Crystal  Theory  Remark  Thermochemical onset at 0 K [eV]
gas-phase dissociative ionization e⁻ + TaF4(OSiMe3) → TaF3(OSiMe3) + F⁺ + 2 e⁻  PBE0-D3(BJ)//ωB97X-D3(BJ)  not checked against measurements  23.43
gas-phase dissociative ionization e⁻ + ZnMe(tBu) → ZnMe⁺ + tBu + 2 e⁻  PBE0-D3(BJ)//ωB97X-D3(BJ)  not checked against measurements  9.67